DFT-PBEsol gives ordered Mg0.5Cd0.5Te (space group P3m1) (-0.75% biaxial strain in the (0001) plane) an effective mass of electrons of 0.11 mₑ. DFT (LDA) predicts that ordered Ga0.125Al0.875P (space group Pm) (+2% uniaxial strain along [010], other dimensions held) has a directionally averaged hole effective mass (harmonic mean) of 0.398 mₑ. DFT-PBE predicts that Mg2PCl (space group R3m) has a bulk modulus of 27 GPa. DFT-PBE gives Bi2ZrWO8 (space group C2) (-2.4% biaxial strain in the (010) plane) a directionally averaged hole effective mass (harmonic mean) of 0.632 mₑ. DFT (LDA) gives Mo3ReS8 (space group P-6m2) a DOS within ~0.4 eV of EF of 0.257 states/eV per atom. DFT (r2SCAN) gives YScAlN3 (space group P3m1) (on the lattice of YScGaN3) a computed direct band gap of 2.002 eV. DFT (r2SCAN) predicts that lanthanum monoxide (LaO) (space group Fm-3m) has a bulk modulus of 135 GPa. PBE+U predicts that ordered ZnSe0.25S0.75 (space group P-43m) has an atomic volume of 21.1 Å³ per atom.